r2SCAN-D4//ωB97X-D3(BJ) predicts that the gas-phase dissociative electron attachment e⁻ + AsH2(hmds) → AsH2 + hmds⁻ (hmds: bis(trimethylsilyl)amido) (remark: not checked against measurements) has a thermochemical threshold at 0 K of 0.19 eV.
ωB97M-V//ωB97X-D3(BJ) gives the gas-phase dissociative ionization e⁻ + Ge(OH)(iPr-amd) → Ge(OH) + iPr-amd⁺ (rearranged) + 2 e⁻ (iPr-amd: N,N'-diisopropylacetamidinato) (remark: not checked against measurements) a thermochemical threshold at 0 K of 9.22 eV.
CCSD(T)//ωB97X-D3(BJ) predicts that the gas-phase ion-pair formation e⁻ + PdCpH → PdH⁺ + Cp⁻ + e⁻ (remark: not checked against measurements) has a thermochemical threshold at 0 K of 8.92 eV.
r2SCAN-D4//ωB97X-D3(BJ) predicts that the gas-phase dissociative ionization e⁻ + CoCp(NCMe) → CoCp + MeCN⁺ + 2 e⁻ (NCMe: acetonitrile) (remark: not checked against measurements; a ground state's spin is unsure) has a thermochemical threshold at 0 K of 13.65 eV.
PBE0-D3(BJ)//ωB97X-D3(BJ) predicts that the gas-phase ion-pair formation e⁻ + Co(iPr-amd)2 → Co(iPr-amd)⁺ + iPr-amd⁻ + e⁻ (iPr-amd: N,N'-diisopropylacetamidinato) (remark: not checked against measurements) has a thermochemical threshold at 0 K of 8.15 eV.
CCSD(T)//ωB97X-D3(BJ) predicts that the gas-phase dissociative ionization e⁻ + Mn(allyl)2 → Mn(allyl) + allyl⁺ + 2 e⁻ (remark: not checked against measurements; some of this molecule's thresholds have a large triples correction; a ground state's spin is unsure) has a thermochemical threshold at 0 K of 10.29 eV.
r2SCAN-D4//ωB97X-D3(BJ) gives the gas-phase ion-pair formation e⁻ + Co(CO)(NO)(thf) → Co(CO)(thf)⁺ + NO⁻ + e⁻ (thf: tetrahydrofuran) (remark: not checked against measurements) a thermochemical threshold at 0 K of 8.03 eV.
r2SCAN-D4//ωB97X-D3(BJ) predicts that the gas-phase ion-pair formation e⁻ + NbF4(NEtMe) → NbF4⁻ + NEtMe⁺ (rearranged) + e⁻ (remark: not checked against measurements) has a thermochemical threshold at 0 K of 7.11 eV.